DFT results

- Hf₃Si (hafnium silicide) [Pm3̄m, cubic], (1 1 1) facet, 12.2 Å thick layer: GAM vacuum work function 3.95 eV
- intermetallic IrCo₂ [P6̄m2, hexagonal], (112̄0) facet, 3.9 Å thick layer: HISS (remark: not the ground state) vacuum work function 4.53 eV
- intermetallic Mg₃La₃AuIn₂ [P6̄2m, hexagonal], (101̄0) facet, 13.3 Å thick layer: BLYP vacuum work function 2.09 eV
- Sc3Zr [P-6m2], (11-20) surface, 9.8 Å film: DFT (PBEsol) vacuum work function 3.16 eV
- intermetallic Ti₂TaFe [P4/mmm, tetragonal], (1 1 0) facet, 6.3 Å thick layer: r2SCAN+rVV10 vacuum work function 4.38 eV
- HfTaC2 [P4/nmm], (100) surface, 8.0 Å film: DFT (r2SCAN) vacuum work function 3.65 eV
- intermetallic Au₄Al [Cmmm, orthorhombic], (0 1 0) facet, 4.9 Å thick layer: DFT (PBEsol) (remark: doubtful) vacuum work function 4.92 eV
- intermetallic TaNi₄Al₅ [P4/mmm, tetragonal], (1 0 1) facet, 11.2 Å thick layer: r2SCAN+rVV10 vacuum work function 4.42 eV
- intermetallic SrAuBi [P6̄m2, hexagonal], (112̄0) facet, 14.3 Å thick layer: DFT (PBEsol) (remark: doubtful) vacuum work function 3.48 eV
- intermetallic MgPtNiAl [F4̄3m, cubic], (1 1 0) facet, 12.8 Å thick layer: r2SCAN+rVV10 vacuum work function 4.51 eV
- MgPtAs (magnesium platinum arsenide) [F4̄3m, cubic], (1 1 0) facet, 8.6 Å thick layer: DFT (r2SCAN) vacuum work function 4.19 eV
- SrNi₂Ge₂ (strontium nickel germanide) [I4/mmm, tetragonal], (1 0 1) facet, 3.8 Å thick layer: hybrid DFT (HSE06) (remark: doubtful) vacuum work function 4.43 eV
- Hf₃CoGe₂ (hafnium cobalt germanide) [Pnma, orthorhombic], (1 0 0) facet, 10.5 Å thick layer: r2SCAN+rVV10 vacuum work function 4.25 eV
- Ba₂SrGe₆ (barium strontium germanide) [Immm, orthorhombic], (1 0 0) facet, 9.3 Å thick layer: GAM vacuum work function 3.21 eV
- V₂IrTe₆ (vanadium iridium telluride) [C2/m, monoclinic], (0 1 0) facet, 7.9 Å thick layer: DFT (r2SCAN) (remark: doubtful) vacuum work function 4.90 eV
- intermetallic ZrPd₃ [I4/mmm, tetragonal], (1 0 0) facet, 4.0 Å thick layer: r2SCAN+rVV10 vacuum work function 4.43 eV